Q: What does r2SCAN+rVV10 give for polar orthorhombic (Pca21) Hf0.5Zr0.5O2 with Sn on 6.25% of the cation sites (clamped to the polar phase's (001) plane at 0% biaxial strain, in its own lowest orientation, one quasi-random Hf15Zr15Sn2O64 cell)?
A: The effective coordination of O atoms is 3.4 and the average bond length of O is 2.136 angstrom.